DFT results

- adsorbed CH$_{3}$C(CH$_{2}$)C(C)CH$_{2}$ on Ru(10-15): optB88-vdW//rev-vdW-DF2 (remark: the same calculation in rev-vdW-DF2 missed its lab check) formation energy relative to CH$_{4}$(g) and H$_{2}$(g) 3.61 eV
- NH2 adsorbed on Mo(110) precovered with 4.5 N(CH3)2 per nm², 1.12 nm² cell: r2SCAN+rVV10//rev-vdW-DF2 (remark: the same calculation in rev-vdW-DF2 missed its lab check on clean surfaces; the layer rearranges into a higher form than its reference, and a lower one may exist) formation energy relative to NH$_{3}$(g) and H$_{2}$(g) -0.90 eV, change in adsorption energy relative to the clean surface (positive = weaker binding) 0.40 eV